Computed values

Calculations on a surface Ti atom (bonded to H and 3 O, and to 2 Cl and Mo of the adsorbate; 0.8 Å above the adsorbate-free surface's top heavy atom) beside intact adsorbed MoCl5 on TiN(111) with a complete O monolayer at the would-be N positions and 1/3 ML of H bound to O (coverage 1.08 per nm²) with r2SCAN on r2SCAN+rVV10 geometries (remark: an idealized termination; may be in another magnetic state; a bond of the surface opens; may include a change of magnetic state) yield a Bader charge of Ti (with the core hole, counting its charge) of 1.73 e and a local spin moment of Ti (with the core hole) of 1.74 μB.

With r2SCAN+rVV10, we obtain for HfCl4 adsorbed on a full inhibitor layer of bis(dimethylamino)dimethylsilane (bound by SiMe2(NMe2)2 → SiC6H17N2* + ½ H2; 2.0 per nm²), less one molecule per cell, on Mo (110), bare (1.54 nm² cell) a shortest distance from the molecule's Cl to the surface's Mo of 2.62 Å, a shortest distance from the molecule's Hf to the surface's Mo of 2.83 Å, a height of the precursor's Hf above the undisturbed layer's top heavy atom of -2.2 Å and a net Bader charge of the adsorbed molecule of -0.90 e.

With scalar-relativistic r2SCAN, we obtain for an isolated Si⁰–Mn⁰ atom pair (lowest electronic state found, spin-unrestricted) an expectation value of S² (0.15 Å apart) of 0.76, an expectation value of S² (0.2 Å apart) of 0.77, an expectation value of S² (0.25 Å apart) of 0.77, an expectation value of S² (0.3 Å apart) of 0.75, an expectation value of S² (0.35 Å apart) of 0.75 and an expectation value of S² (0.4 Å apart) of 0.75.

Calculations on an In atom (bonded to 5 O; to 4 O without the defect; 2.61 Å from the defect) at interstitial H (charge -1; as a hydroxyl; nearest metals Zn at 2.3 Å, Zn at 2.3 Å, Zn at 2.5 Å, In at 2.6 Å and Ga at 2.7 Å) in a-InGaZnO (In:Ga:Zn = 5:1:6) with HSE06 on r2SCAN geometries (remark: such values missed their lab check, which had only other elements; a learned potential made the glass; it may ionize in a larger cell; metals trap two of the electrons, and in HSE06 such forms are almost never as stable as charge +1; includes a lasting rearrangement of the glass; the sign means little, as η is near 1) yield a quadrupole coupling C_Q of ¹¹⁵In of 174 MHz.

With HISS, we obtain for the •C≡Si3 defect near the interface of SiO2 on polar-face 4H-SiC in model 3 (0.9 Å into the 4H-SiC from interface 2, the C face, (000-1), of 4H-SiC against SiO2) (remark: one site in one model; the same calculation in HSE06 failed its lab check) an effective correlation energy U (charge 0) of 2.35 eV.

Calculations on hafnium-doped wurtzite Al0.67Sc0.33N (12.5% of the cation sites) with 4.17% compensating cation vacancies (stress-free, one quasi-random Al24Sc16Hf6N48 cell) with HSE06 hybrid DFT (remark: the same calculation in r2SCAN+rVV10 missed its lab check; functionals disagree widely) yield an electromechanical coupling kt² of 29.8 %.

With HSE06 ΔSCF on r2SCAN geometries, we obtain for the O atom (of those within 4 Å) whose 1s level changes most at an O vacancy (charge +2) in a-InGaZnO (In:Ga:Zn = 2:1:1) (remark: not checked against measurements; a learned potential made the glass; without the cell's charged background, about 0.2 eV higher per unit of positive charge; some sites aren't minima in HSE06; some sites include a lasting rearrangement of the glass) a core-level O 1s binding-energy shift (relative to its element's mean in the defect-free film, mean over the 5 sites where it's bonded to 1 In, 1 Ga and 1 Zn) of 0.33 eV.

With r2SCAN meta-GGA, we obtain for a complex of hydrogen with a Ge dangling bond (back-bonded to 2 Ge + 1 O) in the near-interface region of HfO2 on Ge(001) (0.3 Å into the Ge from interface 2, the lower (001) face of Ge against HfO2) (remark: one site in one model; a lower structure may be missing; not checked against measurements) a binding energy (positive if bound) relative to a free H atom (charge 0 before and after) of 3.05 eV, a binding energy (positive if bound) relative to a free H atom (Fermi level at the VBM of Ge) of 2.90 eV, a binding energy (positive if bound) relative to a free H atom (Fermi level at mid-gap of Ge) of 2.76 eV and a binding energy (positive if bound) relative to a free H atom (Fermi level at the CBM of Ge) of 2.63 eV.

Calculations on the TiClBr⁻ + Cl dissociation channel of electron attachment to an isolated TiCl2Br molecule with B2GP-PLYP-D3(BJ)//ωB97X-D3(BJ) (remark: not checked against measurements; a ground state's spin is unsure) yield a thermochemical threshold energy at 0 K of 3.18 eV.

With DD-PBE0 on HSE06 geometries, we obtain for W at the Hf position in monoclinic HfO2 (charge -1, spin 3/2, about C1 symmetry, nucleus: O with 3 Hf at 2.12 to 2.26 Å and 1 W at 2.22 Å, 2.22 Å from the atom with the most spin) an isotropic ¹⁷O hyperfine coupling a of -2.98 MHz, an axial ¹⁷O hyperfine coupling b (A∥ = a + 2b) of 1.51 MHz, a quadrupole coupling eQVzz/h of ¹⁷O of -0.98 MHz and a net spin on the atom (in its Voronoi cell) of 0.078 electrons.

With r2SCAN+rVV10, we obtain for wurtzite Zn0.67Mg0.33O doped with 4.17% Ca on the cation sites (stress-free, one quasi-random Zn30Mg16Ca2O48 cell) a mean Born effective charge of Zn (perpendicular to c) of 2.01 e, a mean Born effective charge of Zn (along c) of 2.05 e, a mean Born effective charge of Mg (perpendicular to c) of 1.88 e, a mean Born effective charge of Mg (along c) of 1.96 e, a mean Born effective charge of Ca (perpendicular to c) of 2.22 e and a mean Born effective charge of Ca (along c) of 2.30 e.

Calculations on an O atom (bonded to 3 In and 1 Ga; to 2 In and 1 Ga without the defect; 3.71 Å from the defect) at an O vacancy holding two H (charge 0; as one H on metal and a hydroxyl; the missing O was bonded to 3 In; nearest metals In at 2.0 Å, In at 2.1 Å, In at 2.3 Å, Zn at 3.0 Å and Zn at 3.2 Å) in amorphous InGaZnO4 with HSE06 on r2SCAN geometries (remark: such values missed their lab check; a learned potential made the glass; it may ionize in a larger cell; includes a lasting rearrangement of the glass) yield a quadrupole coupling C_Q of ¹⁷O of -3.78 MHz.

With G0W0@r2SCAN + r2SCAN+rVV10 relaxation energies, we obtain for Zr on Al's site in AlSb (F-43m) (remark: spin-orbit coupling matters here, and is left out; less sure for a partly filled d or f shell; not converged with the cell's size; not checked against measurements) a transition level above valence band (+1/0) of 1.10 eV.

Calculations on the etch step (*O)(*Si)(*SiF)SiF + HF(g) → (*O)(*SiF)SiF2 + *SiH (HF breaking the Si-Si back bond; O inserted in one of its back bonds) on Si(100)-(2×1):F with one F per dimer atom (1.18 nm² cell) with r2SCAN+rVV10 yield a change in the cell's outward dipole (at the transition state, from the surface before the step) of 0.12 e Å, a Hirshfeld charge of the reacting F atom (at the transition state) of -0.03 e, a Hirshfeld charge of the reacting H atom (at the transition state) of 0.13 e and a change in the cell's outward dipole (with the products adsorbed, from the surface before the step) of 0.03 e Å.

Calculations on the gas-phase reaction Al(CH3)3 + Si(NH2)(OSiH3)3 → Al(NHSi(OSiH3)3)(CH3)2 + CH4 (second reactant: a molecular model of an amino group on oxide; surface modeled: silicon oxynitride) with ωB97X-D3(BJ) (remark: the new group bends back onto the metal, which a surface may not allow) yield a reaction entropy at 298 K and 1 bar of -73.1 J/(mol K) and a zero-point contribution to the reaction enthalpy of 4.9 kJ/mol.

Calculations on Mo(CO)6 adsorbed on hydroxylated monoclinic ZrO2(-111), with 4.5 bridging OH per nm² (1.33 nm² cell) with r2SCAN+rVV10 yield a shortest distance from the molecule's O to the surface's Zr of 2.62 Å and a net Bader charge of the adsorbed molecule of -0.03 e.